First-principles data

| formula | space group | system | theory | remark | relative energy vs. the Pm ordering with 39% heteroatomic pairs [meV per atom] |
|---|---|---|---|---|---|
| monoclinic In3GaTeSe3 | Pm | Pm order with 33% unlike pairs | HSE06+D3(BJ) | doubtful: it includes the strain energy of another functional's geometry | -2.753 |